{"formula": "GeBiSbTe4", "case": "nanosheet, uniaxial strain of +2% in the sheet plane, transverse to the shortest primitive vector", "xc": "PBE", "m_h* (harmonic average over directions) [mₑ]": 0.613, "E_strain [meV atom⁻¹]": 2.144, "uniaxial membrane stress (negative in compression) [N/m]": 1.571}
{"formula": "GaAlN2", "sg": "P3m1", "xc": "r2SCAN", "m_h* (harmonic average over directions) [mₑ]": 0.717}
{"formula": "Hf3ZrO8", "sg": "Cmmm", "case": "at 15 GPa", "xc": "optB88-vdW", "remark": "doubtful", "m_h* (harmonic average over directions) [mₑ]": 0.728}
{"formula": "Lu4ZrO4Se4", "sg": "C2/m", "xc": "PBE", "m_h* (harmonic average over directions) [mₑ]": 0.439}
{"formula": "Mo2SSe3", "case": "nanosheet, in-plane strain: +0.75%, biaxial", "xc": "PBE", "remark": "doubtful", "m_h* (harmonic average over directions) [mₑ]": 0.608}
{"formula": "Si8CGe7", "sg": "C2", "case": "ε_biax = +1.5% in the (001) plane", "xc": "AM05", "remark": "doubtful: the gap is so narrow that the bands may be inverted", "m_h* (harmonic average over directions) [mₑ]": 0.180}
{"formula": "RbAgGeF6", "sg": "P3m1", "xc": "vdW-DF", "remark": "doubtful: it relaxed to a cell whose proportions differ from the given one's by over 8%", "m_h* (harmonic average over directions) [mₑ]": 5.896}
{"formula": "InLu3O6", "sg": "Pm", "xc": "PBE", "remark": "doubtful", "m_h* (harmonic average over directions) [mₑ]": 1.249}
{"formula": "HZO (HfZrO4)", "sg": "Pmmn", "case": "uniaxial [100] strain of +1%, laterally clamped", "xc": "AM05", "remark": "doubtful", "m_h* (harmonic average over directions) [mₑ]": 1.661}
{"formula": "MgZnCl4", "sg": "P-4m2", "case": "uniaxial strain ∥ [110]: -2%", "xc": "rev-vdW-DF2", "remark": "doubtful", "m_h* (harmonic average over directions) [mₑ]": 1.771}
{"formula": "lanthanum copper oxyselenide (LaCuOSe)", "sg": "P4/nmm", "case": "ε_biax = -1% in the (110) plane", "experiment": "LaCuOSe (P4/nmm): hole mass = 1.6 m_e (1.7e+21 carriers per cm³, 298 K, Mg-doped, degenerate p-type, epitaxial film, free-carrier absorption)", "xc": "LDA (VWN)", "m_h* (harmonic average over directions) [mₑ]": 0.564}
{"formula": "ScInGa2O6", "sg": "R3", "case": "ε_biax = +1.5% in the (0001) plane, all other strains zero", "xc": "PBE", "remark": "doubtful", "m_h* (harmonic average over directions) [mₑ]": 2.157}